Within PBEsol, quasi-harmonic to first order, Al2BC (space group R-3m) is found to have a mean linear thermal expansion at 300 K by PBEsol of 12.7 10⁻⁶/K, a mean Grüneisen parameter at 300 K by PBEsol of 2.16, a thermal expansion along a at 300 K by PBEsol of 21.2 10⁻⁶/K, a thermal expansion along b at 300 K by PBEsol of 21.2 10⁻⁶/K and a thermal expansion along c at 300 K by PBEsol of -4.3 10⁻⁶/K. Within PBEsol, quasi-harmonic to first order, Zr2CN (space group P4/mmm) is found to have a mean linear thermal expansion at 300 K by PBEsol of 6.0 10⁻⁶/K, a mean linear thermal expansion from 300 to 1000 K by PBEsol of 7.1 10⁻⁶/K and a mean Grüneisen parameter at 300 K by PBEsol of 1.72. Within PBEsol, quasi-harmonic to first order, Zr3B4C (space group R-3m) is found to have a mean linear thermal expansion at 300 K by PBEsol of 4.9 10⁻⁶/K, a mean linear thermal expansion from 300 to 1000 K by PBEsol of 6.5 10⁻⁶/K, a mean Grüneisen parameter at 300 K by PBEsol of 1.38 and a thermal pressure coefficient at 300 K by PBEsol of 3.52 MPa/K. Al4Si7P5 (space group P-4m2) was studied in PBEsol, quasi-harmonic to first order, where its mean linear thermal expansion at 300 K by PBEsol equals 2.9 10⁻⁶/K, its mean linear thermal expansion from 300 to 1000 K by PBEsol equals 4.0 10⁻⁶/K, its mean Grüneisen parameter at 300 K by PBEsol equals 0.44 and its thermal pressure coefficient at 300 K by PBEsol equals 0.75 MPa/K. VNiP (space group P-62m, hexagonal) was studied in PBEsol, quasi-harmonic to first order, where its mean linear thermal expansion at 300 K by PBEsol equals 8.6 10⁻⁶/K, its mean linear thermal expansion from 300 to 1000 K by PBEsol equals 9.7 10⁻⁶/K, its mean Grüneisen parameter at 300 K by PBEsol equals 1.81 and its thermal pressure coefficient at 300 K by PBEsol equals 5.87 MPa/K. Within PBEsol, quasi-harmonic to first order, NdOs2B2 (space group Fddd, orthorhombic) is found to have a mean linear thermal expansion at 300 K by PBEsol of 4.3 10⁻⁶/K, a mean linear thermal expansion from 300 to 1000 K by PBEsol of 5.2 10⁻⁶/K and a mean Grüneisen parameter at 300 K by PBEsol of 1.16. Within PBEsol, quasi-harmonic to first order, SrCaTl16 (space group P4/mmm, tetragonal) is found to have a mean linear thermal expansion at 300 K by PBEsol of 31.4 10⁻⁶/K, a mean Grüneisen parameter at 300 K by PBEsol of 2.29 and a thermal pressure coefficient at 300 K by PBEsol of 3.35 MPa/K. ScSiB (space group I4_1md, tetragonal) was studied in PBEsol, quasi-harmonic to first order, where its mean linear thermal expansion at 300 K by PBEsol equals 7.7 10⁻⁶/K, its mean linear thermal expansion from 300 to 1000 K by PBEsol equals 9.5 10⁻⁶/K and its mean Grüneisen parameter at 300 K by PBEsol equals 1.40. ZrNbC2 (space group R-3m, rhombohedral) was studied in PBEsol, quasi-harmonic to first order, where its mean linear thermal expansion at 300 K by PBEsol equals 5.6 10⁻⁶/K, its mean linear thermal expansion from 300 to 1000 K by PBEsol equals 6.8 10⁻⁶/K and its mean Grüneisen parameter at 300 K by PBEsol equals 1.75. Measurements on NbSi2 (P6222) find a linear thermal expansion coefficient of 8.6 10⁻⁶/K. Within PBEsol, quasi-harmonic to first order, C40 NbSi2 is found to have a mean linear thermal expansion at 300 K by PBEsol of 7.1 10⁻⁶/K, a mean linear thermal expansion from 300 to 1000 K by PBEsol of 7.9 10⁻⁶/K and a mean Grüneisen parameter at 300 K by PBEsol of 1.55. Within PBEsol, quasi-harmonic to first order, Tl2Ba2O3 (space group I2_13, cubic) is found to have a mean linear thermal expansion at 300 K by PBEsol of 22.8 10⁻⁶/K, a mean Grüneisen parameter at 300 K by PBEsol of 1.88 and a thermal pressure coefficient at 300 K by PBEsol of 3.56 MPa/K. Within PBEsol, quasi-harmonic to first order, SrOsSi3 (space group I4mm) is found to have a mean linear thermal expansion at 300 K by PBEsol of 10.9 10⁻⁶/K, a mean linear thermal expansion from 300 to 1000 K by PBEsol of 11.8 10⁻⁶/K, a mean Grüneisen parameter at 300 K by PBEsol of 1.63 and a thermal pressure coefficient at 300 K by PBEsol of 3.43 MPa/K. Within PBEsol, quasi-harmonic to first order, Pd5Ga3 (space group Pbam, orthorhombic) is found to have a mean linear thermal expansion at 300 K by PBEsol of 13.5 10⁻⁶/K, a mean linear thermal expansion from 300 to 1000 K by PBEsol of 13.9 10⁻⁶/K, a mean Grüneisen parameter at 300 K by PBEsol of 2.45 and a thermal pressure coefficient at 300 K by PBEsol of 6.84 MPa/K. Within PBEsol, quasi-harmonic to first order, Nd2ThN3 (space group I4/mmm, tetragonal) is found to have a mean linear thermal expansion at 300 K by PBEsol of 7.4 10⁻⁶/K, a mean linear thermal expansion from 300 to 1000 K by PBEsol of 8.1 10⁻⁶/K, a mean Grüneisen parameter at 300 K by PBEsol of 1.63 and a thermal pressure coefficient at 300 K by PBEsol of 3.59 MPa/K. Ga2Al7 (space group Cmmm) was studied in PBEsol, quasi-harmonic to first order, where its mean linear thermal expansion at 300 K by PBEsol equals 23.2 10⁻⁶/K, its mean Grüneisen parameter at 300 K by PBEsol equals 2.16 and its thermal pressure coefficient at 300 K by PBEsol equals 5.05 MPa/K. MgZnMo3N5 (space group P3m1, trigonal) was studied in PBEsol, quasi-harmonic to first order, where its mean linear thermal expansion at 300 K by PBEsol equals 6.6 10⁻⁶/K, its mean linear thermal expansion from 300 to 1000 K by PBEsol equals 8.1 10⁻⁶/K, its mean Grüneisen parameter at 300 K by PBEsol equals 1.73 and its thermal pressure coefficient at 300 K by PBEsol equals 5.42 MPa/K.